Calculations on randomly distributed Co vacancies in dicobalt silicide (Co$_2$Si) (#62) (6.2 per 100 lattice sites, or 9% of the Co sites, begun with parallel moments) with r2SCAN on PBEsol geometries (remark: any ferromagnetism of this host is weak, and may not be real; this functional tends to overestimate metals' moments) yield a mean absolute value of the on-site magnetic moments m$_i$ of 0.46 μB and a largest local magnetic moment magnitude of 1.20 μB.

With r2SCAN on PBEsol geometries, we obtain for randomly placed Mn atoms on Cu sites in Cu (Fm-3m) (2.9 per 100 lattice sites, begun with parallel moments) (remark: from only two cells; this functional tends to overestimate metals' moments) a mean absolute value of the on-site magnetic moments m$_i$ of 0.12 μB and a largest local magnetic moment magnitude of 3.89 μB.